DFT results

TASK gives tetragonal YbFCl (space group No. 129) an effective mass of electrons of 0.50 mₑ. HSE06 hybrid DFT gives rhombohedral perovskite BiAlO3 an effective mass of electrons of 0.36 mₑ. DFT (PBEsol) gives rhombohedral PbCd3Te4 (space group No. 160) an effective mass of electrons of 0.16 mₑ. r2SCAN meta-GGA gives monoclinic Cu2ZnSiTe3S (space group No. 7) an effective mass of electrons of 0.15 mₑ. DFT (PBEsol) gives tetragonal BaCdAsF (space group No. 129) (-0.75% strain applied along the [001] axis) an effective mass of electrons of 0.24 mₑ. HISS predicts that monoclinic C10H8N6 (space group No. 4) has an effective mass of electrons of 3.00 mₑ. WC predicts that orthorhombic Cu2SiSe3 (space group No. 36) has an effective mass of electrons of 0.10 mₑ. HSE06 hybrid DFT gives orthorhombic Y2S2Se (space group No. 71) an effective mass of electrons of 0.43 mₑ.